{"formula": "ZrTa3C4", "sg": "I4/mmm, tetragonal", "case": "neutral Ta vacancy (VTa) (site 1 of 2), 40-atom cell", "xc": "OFR2", "density of states within about 0.4 eV of the Fermi energy [states/eV per atom]": 0.263}
{"formula": "Zr3Ta3Al2C4", "sg": "P3m1", "case": "neutral Al-on-Ta antisite (site 2 of 3), 36-atom cell", "xc": "OFR2", "density of states within about 0.4 eV of the Fermi energy [states/eV per atom]": 0.329}
{"formula": "Fe2CoNi9", "sg": "P4/mmm", "case": "Al substituting for Co, 1 in 4", "xc": "PBEsol", "density of states within about 0.4 eV of the Fermi energy [states/eV per atom]": 1.006, "spin polarization ratio near the Fermi energy [%]": -62.81, "total spin moment ms of the cell [μ_B]": 49.08, "max. atomic spin moment ms [μ_B]": 2.845}
{"formula": "Zr2Ti2NbN5", "sg": "R3m, rhombohedral", "case": "neutral antisite Zr on the Nb sublattice (ZrNb), 40-atom cell", "xc": "PBEsol", "remark": "doubtful: the cells may differ in a second way, such as a distortion that only some of them made, so their differences needn't come from the stated change", "density of states within about 0.4 eV of the Fermi energy [states/eV per atom]": 0.369}
{"formula": "In3Ga2PSb4", "sg": "R3m", "case": "Te substituting for Sb (site 2 of 4), 1 in 16", "xc": "PBEsol", "density of states within about 0.4 eV of the Fermi energy [states/eV per atom]": 0.118}
{"formula": "Ti5Ru4Zn", "sg": "P4/mmm, tetragonal", "case": "neutral antisite Zn on the Ti sublattice (ZnTi) (site 3 of 3), 40-atom cell", "xc": "r2SCAN", "density of states within about 0.4 eV of the Fermi energy [states/eV per atom]": 0.355}
{"formula": "Au2Cu3InSn6", "sg": "P-3m1", "case": "neutral Cu-on-Sn antisite (site 1 of 3), 36-atom cell", "xc": "r2SCAN+SOC", "density of states within about 0.4 eV of the Fermi energy [states/eV per atom]": 0.365}
{"formula": "W3VS5Se3", "sg": "P3m1, trigonal", "xc": "r2SCAN+D3(BJ)", "density of states within about 0.4 eV of the Fermi energy [states/eV per atom]": 0.110, "spin polarization ratio near the Fermi energy [%]": -38.92, "max. atomic spin moment ms [μ_B]": 0.963}
{"formula": "Au3In4Sb2", "sg": "P3m1, trigonal", "case": "neutral Au vacancy (VAu) (next to 7 In and 1 Sb), 36-atom cell", "xc": "PBEsol", "density of states within about 0.4 eV of the Fermi energy [states/eV per atom]": 0.376}
{"formula": "TaNb3AsP3", "sg": "Cm, monoclinic", "case": "neutral antisite As on the Nb sublattice (AsNb) (site 1 of 6), 32-atom cell", "xc": "r2SCAN", "density of states within about 0.4 eV of the Fermi energy [states/eV per atom]": 0.330}
{"formula": "Y4SnN2S", "sg": "P-6m2, hexagonal", "xc": "LDA", "density of states within about 0.4 eV of the Fermi energy [states/eV per atom]": 0.328}
{"formula": "CoFe", "sg": "P4mm, tetragonal", "case": "neutral interstitial B atom (B_i), 32-atom cell", "xc": "r2SCAN", "density of states within about 0.4 eV of the Fermi energy [states/eV per atom]": 0.467, "spin polarization ratio near the Fermi energy [%]": -45.34, "total spin moment ms of the cell [μ_B]": 73.84, "max. atomic spin moment ms [μ_B]": 3.046}
{"formula": "D022 TaPd3", "sg": "I4/mmm", "case": "Re substituting for Pd (site 2 of 2), 3.7% Re", "xc": "PBEsol", "density of states within about 0.4 eV of the Fermi energy [states/eV per atom]": 0.507}
{"formula": "Sc4AuGa3", "sg": "P4/mmm, tetragonal", "case": "neutral antisite Au on the Ga sublattice (AuGa) (site 1 of 2), 32-atom cell", "xc": "HSE06", "density of states within about 0.4 eV of the Fermi energy [states/eV per atom]": 0.401}
{"formula": "Ti2HfCN2", "sg": "P-3m1, trigonal", "xc": "r2SCAN", "density of states within about 0.4 eV of the Fermi energy [states/eV per atom]": 0.329}
{"formula": "Mg2Pd5Ag3Au2", "sg": "Cm", "xc": "PBEsol", "density of states within about 0.4 eV of the Fermi energy [states/eV per atom]": 0.373, "energy of mixing ΔE_mix (reference states: Mg2Pd5Au5 and Mg2Pd5Ag5, both in space group C2/m) [meV/atom]": -13.18}
{"formula": "NaCl-type scandium monoselenide", "xc": "PBEsol", "density of states within about 0.4 eV of the Fermi energy [states/eV per atom]": 0.594}
{"formula": "Zr3S4Te2", "sg": "P3m1, trigonal", "case": "neutral S vacancy (VS) (site 2 of 4), 36-atom cell", "xc": "HSE06+D3(BJ)", "density of states within about 0.4 eV of the Fermi energy [states/eV per atom]": 0.219}
{"formula": "PtNiSb4", "sg": "P2/m, monoclinic", "case": "neutral Ni vacancy (VNi), 24-atom cell", "xc": "r2SCAN", "density of states within about 0.4 eV of the Fermi energy [states/eV per atom]": 0.395}
{"formula": "V6RhPd", "sg": "Pm-3, cubic", "case": "neutral interstitial C atom (C_i), 32-atom cell", "xc": "r2SCAN", "density of states within about 0.4 eV of the Fermi energy [states/eV per atom]": 1.044}
{"formula": "In6P2As3Sb", "sg": "P3m1, trigonal", "case": "N at the P position (NP) (site 1 of 2), 1 in 6", "xc": "LDA", "density of states within about 0.4 eV of the Fermi energy [states/eV per atom]": 0.472}
{"formula": "Pt2BiSe3", "sg": "R-3m", "case": "Pb substituting for Bi, 1 in 4", "xc": "LDA", "density of states within about 0.4 eV of the Fermi energy [states/eV per atom]": 0.419}
{"formula": "HfPtPd2Te8", "sg": "P3m1, trigonal", "xc": "BLYP", "density of states within about 0.4 eV of the Fermi energy [states/eV per atom]": 0.427}
{"formula": "Nb3Ru", "sg": "Fm-3m", "xc": "PBEsol", "remark": "doubtful: the k-mesh, or the interpolation on it, may be too coarse", "density of states within about 0.4 eV of the Fermi energy [states/eV per atom]": 0.602}
{"formula": "Nb6Mo6Pb2SiGe", "sg": "R3", "xc": "HSE12", "density of states within about 0.4 eV of the Fermi energy [states/eV per atom]": 0.311, "energy of mixing ΔE_mix (reference states: Nb3Mo3PbGe and Nb3Mo3PbSi, both in space group R3) [meV/atom]": -0.615}
{"formula": "Ag5Cu3", "sg": "Pmm2, orthorhombic", "case": "In at the Ag position (InAg) (next to 7 Ag and 6 Cu), 1 in 20", "xc": "r2SCAN", "density of states within about 0.4 eV of the Fermi energy [states/eV per atom]": 0.280}
{"formula": "IrGe4", "sg": "P3121, trigonal", "case": "Fe at the Ir position (FeIr), 1 in 6", "xc": "HSE06", "density of states within about 0.4 eV of the Fermi energy [states/eV per atom]": 0.172}
{"formula": "Sr4PSe2", "sg": "P21/m, monoclinic", "case": "Sb at the P position (SbP), 1 in 4", "xc": "SOGGA", "density of states within about 0.4 eV of the Fermi energy [states/eV per atom]": 0.452}
{"formula": "Ca2Cu7Al3", "sg": "P2/m", "xc": "HSE06", "density of states within about 0.4 eV of the Fermi energy [states/eV per atom]": 0.353}
{"formula": "Sc3CoAg2", "sg": "Cmmm", "xc": "r2SCAN", "density of states within about 0.4 eV of the Fermi energy [states/eV per atom]": 0.719}
{"formula": "SnSi8C", "sg": "Cm, monoclinic", "case": "neutral Si vacancy (VSi) (site 7 of 8), 30-atom cell", "xc": "PBEsol", "density of states within about 0.4 eV of the Fermi energy [states/eV per atom]": 0.288}
{"formula": "VCr5Mo", "sg": "P21/m, monoclinic", "xc": "BEEF-vdW", "density of states within about 0.4 eV of the Fermi energy [states/eV per atom]": 0.707, "energy of mixing ΔE_mix (reference states: VMo6 and VCr6, both in space group R-3m) [meV/atom]": 35.78}